- CaCo2Si3 (space group Cmcm): r2SCAN volumetric mass density 4.73 g/cm3, energy relative to competing phases 9 meV/atom, cohesive energy (E_coh) 4.76 eV/atom, D(EF) 0.31 per eV per atom
- InAsSe (space group Pnma): vdW-DF-cx volumetric mass density 5.76 g/cm3, energy relative to competing phases 45 meV/atom
- Sc₃Se₄ (space group Cmmm): r2SCAN volumetric mass density 4.70 g/cm3, energy relative to competing phases -9 meV/atom, cohesive energy (E_coh) 5.13 eV/atom, D(EF) 0.29 per eV per atom
- caesium tetrafluoroaluminate (space group P-62m): r2SCAN volumetric mass density 4.07 g/cm3, energy relative to competing phases -15 meV/atom, cohesive energy (E_coh) 4.95 eV/atom